{"compound": "clean silicon (001) surface with a 2×1 reconstruction", "system": "reaction AsH2C(CH3)3(g) → AsHC(CH3)3* + H* (dissociative adsorption) at the two atoms of one dimer (bare Si and bare Si), 2.36 nm² surface cell", "method": "transition-state theory on r2SCAN+rVV10", "remark": "this method missed its lab check on barriers", "log10 of the rate constant of crossing the barrier in s⁻¹ (from the adsorbed state, 400 °C)": 9.2, "log10 of the rate constant of crossing the barrier in s⁻¹ (from the adsorbed state, 600 °C)": 10.0, "log10 of the rate constant of crossing the barrier in s⁻¹ (from the adsorbed state, 800 °C)": 10.6, "log10 of the rate constant of crossing the barrier in s⁻¹ (from the adsorbed state, 1000 °C)": 11.0}
{"compound": "otherwise H-covered Si(001)-2×1", "system": "reaction H2O(g) → OH* + H* (dissociative adsorption; OH goes to the Si atom and H to the Ge atom) at the two atoms of one dimer (bare Si and bare Ge), 2.36 nm² cell", "method": "transition-state theory on HSE06-D3(BJ)//r2SCAN+rVV10", "remark": "r2SCAN+rVV10 missed its lab check on barriers", "log10 of the rate constant of crossing the barrier in s⁻¹ (from the adsorbed state, 800 °C)": 11.0, "log10 of the rate constant of crossing the barrier in s⁻¹ (from the adsorbed state, 1000 °C)": 11.2}
{"compound": "α-cristobalite SiO2(101) surface with a single-silanol density of 4.9 nm⁻²", "system": "reaction Mo(CO)6 → Mo(CO)5* + CO (neutral ligand's displacement), 1.63 nm² surface cell", "method": "transition-state theory on ωB97M-V//r2SCAN+rVV10", "remark": "not checked against measurements", "log10 of the rate constant of crossing the barrier in s⁻¹ (from the adsorbed state, 300 °C)": 1.3, "log10 of the rate constant of crossing the barrier in s⁻¹ (from the adsorbed state, 400 °C)": 3.0}